{"formula": "monoclinic zirconia", "case": "N–Sc complex (N_O–Sc_Zr), S = 1/2 center of charge -1 and roughly C1 symmetry, on the O site coordinated by 4 Zr at 2.21 Å on average", "xc": "DD-PBE0 on HSE06 geometries", "remark": "this charge is never the stable one", "total nitrogen spin population [electrons]": 0.80, "total oxygen spin population [electrons]": 0.19, "total scandium spin population [electrons]": 0.02, "total zirconium spin population [electrons]": -0.01}
{"formula": "β-silicon nitride", "case": "Pd at the Si position, q = -3, S = 1/2, approximately C1 symmetry", "xc": "DFT-HSE06", "total nitrogen spin population [electrons]": 0.29, "total palladium spin population [electrons]": 0.66, "total silicon spin population [electrons]": 0.05}